OH-terminated α-cristobalite SiO₂(101) bearing 4.9 single Si–OH groups per square nanometer, surface O atom (bonded to H and Si, and to Al of the adsorbate; donating an H bond to O; level with the adsorbate-free surface's top heavy atom) beside intact adsorbed Al2Cl6, adsorbed at a surface density of 0.61 × 10¹⁴ per cm² | PBEsol ΔSCF on r²SCAN+rVV10 geometries (remark: its lab check passed, but had no case like this; partly dissociated, with a bond stretched by over 18%; at best metastable, as a reacted form is lower) | O 1s binding energy (referenced to the vacuum level of the adsorbate-free surface, calibrated to one measured line) 540.25 eV | O 1s chemical shift referenced to the substrate's own O 1s line 2.31 eV
clean (0001) face of Al₂O₃ in the alpha phase, O atom (bonded to C, and to Al of the surface) of intact adsorbed HCOOH, adsorbed at a surface density of 0.73 × 10¹⁴ per cm² | PBEsol ΔSCF on r²SCAN+rVV10 geometries (remark: at best metastable, as a reacted form is lower; less sure, as electrons probably drifted into a level that the hole pulls down) | O 1s binding energy (referenced to the vacuum level of the adsorbate-free surface, calibrated to one measured line) 539.53 eV | O 1s chemical shift referenced to the substrate's own O 1s line 4.06 eV
am-HfO₂ with a surface F concentration of 6.7 at./nm², O atom (in C2H3O2; bonded to C, and to Hf of the surface; one of 2 alike) of reacted acetic acid (split into C2H3O2 (on Hf) and H (on O)), adsorbed at a surface density of 0.84 × 10¹⁴ per cm² | r²SCAN ΔSCF on r²SCAN+rVV10 geometries (remark: its lab check passed, but had no case like this; one small patch, and a learned potential made the glass; the surface is metastable, as it has a lower form; other products may be lower) | O 1s binding energy (referenced to the vacuum level of the adsorbate-free surface, calibrated to one measured line) 537.87 eV | O 1s chemical shift referenced to the substrate's own O 1s line 2.24 eV | initial-state O 1s chemical shift referenced to the substrate signal 1.09 eV | final-state term of ΔEB(O 1s) relative to the substrate peak 1.15 eV